LDA gives a sheet of MoS2 (+1% uniaxial strain along a shortest lattice vector) an ionisation energy of 6.01 eV. PBE+rVV10L predicts that an atomically thin sheet of ordered W0.5Mo0.5Te2 has an ionisation energy of 4.83 eV. HSE03 predicts that an atomically thin sheet of indium monotelluride (InTe) (-1% biaxial strain in its plane) has an ionisation energy of 5.77 eV. HSE03 predicts that an atomically thin sheet of MnSb2F12 (+0.75% uniaxial strain in its plane, at right angles to a shortest lattice vector) has an ionisation energy of 9.88 eV. LAK gives a sheet of ZrSnS2Se2 (+2% uniaxial strain along a shortest lattice vector) (remark: doubtful) an ionisation energy of 6.52 eV. PBE gives an atomically thin sheet of yttrium chloride (YCl3) an ionisation energy of 8.38 eV. PBEsol predicts that an atomically thin sheet of HgPbSe2 (-0.75% biaxial strain in its plane) has an ionisation energy of 5.62 eV. HSEsol predicts that an atomically thin sheet of CNH6F (remark: doubtful) has an ionisation energy of 9.03 eV. PBE gives a sheet of GeSe (+3% biaxial strain in its plane) an ionisation energy of 5.25 eV. HSE06@PBE gives a sheet of WMo3SSe7 (-2% biaxial strain in its plane) (remark: doubtful) an ionisation energy of 5.49 eV. LDA predicts that a sheet of ZrSnS4 (+0.5% biaxial strain in its plane) has an ionisation energy of 6.68 eV. PBEsol gives an atomically thin sheet of ordered Hf0.5Zr0.5S2 an ionisation energy of 6.33 eV. PBEsol gives a sheet of InGaS2 (on the lattice of InGaSe2) (remark: doubtful) an ionisation energy of 6.05 eV. HSE06 predicts that an atomically thin sheet of tin diselenide (SnSe2) has an ionisation energy of 6.50 eV. r2SCAN+rVV10 gives an atomically thin sheet of ordered W0.5Mo0.5Se2 an ionisation energy of 5.46 eV. LDA predicts that a sheet of SbI3 has an ionisation energy of 6.16 eV. HSE06@PBE gives a sheet of Mo3S5Te (remark: doubtful) an ionisation energy of 5.34 eV. r2SCAN gives an atomically thin sheet of ordered W0.5Mo0.5O3 (+1.2% uniaxial strain along a shortest lattice vector) (remark: doubtful) an ionisation energy of 8.46 eV. r2SCAN gives an atomically thin sheet of Bi2SeTe2 an ionisation energy of 5.66 eV. HSE06@PBE gives a sheet of GeSb2Te4 (remark: doubtful) an ionisation energy of 5.40 eV. rSCAN gives an atomically thin sheet of bismuth(III) sulfide (Bi2S3) (+3.6% biaxial strain in its plane) an ionisation energy of 6.80 eV. PBEsol gives a sheet of Pb2SSe (remark: doubtful) an ionisation energy of 4.41 eV. HSE06 gives an atomically thin sheet of Bi3SbTe6 (-2.4% biaxial strain in its plane) (remark: doubtful: the step to a band edge, which was taken from another method's bands, may not hold here) an ionisation energy of 5.22 eV. HSE06 gives an atomically thin sheet of ordered W0.5Mo0.5S2 an ionisation energy of 6.25 eV. PBE predicts that a sheet of MnI2 (+2% uniaxial strain along a shortest lattice vector) has an ionisation energy of 5.39 eV. HSE06@PBE gives a sheet of PtSe2 an ionisation energy of 6.10 eV. LDA predicts that an atomically thin sheet of bismuth chloride (BiCl3) (+0.8% uniaxial strain in its plane, at right angles to a shortest lattice vector) has an ionisation energy of 7.83 eV. HSE06@PBE gives an atomically thin sheet of molybdenum trisulfide (MoS3) an ionisation energy of 6.45 eV. HSE06 predicts that an atomically thin sheet of lead(II) oxide (PbO) (on the lattice of SnO) has an ionisation energy of 5.59 eV. HSEsol gives an atomically thin sheet of GeCrTe3 an ionisation energy of 5.28 eV. PBEsol predicts that an atomically thin sheet of cadmium iodide (CdI2) has an ionisation energy of 6.29 eV. PBE predicts that an atomically thin sheet of ordered Sb2Se1.5Te1.5 (+3% biaxial strain in its plane) has an ionisation energy of 5.29 eV.